Simulation summary

At the mBEEF level, famatinite-type Cu3AsSe4 shows an average DOS within approximately ±0.2 eV of the Fermi level of 0.228 states/eV per atom.
According to LDA (VWN), Fe3Ni [P2/m] has a total magnetic moment per atom of 1.98 μB/atom.
According to MS2, Nb7Si [I4/mmm] has a V/N of 17.5 A^3/atom.
According to r2SCAN, Mg2Sc2Pd3Pt9 [I4/mmm] has an a-axis length of 5.582 Å, a c lattice constant of 15.87 Å, a ρ_calc of 14.87 g cm⁻³ and a mean nearest-neighbor separation of 2.784 Å.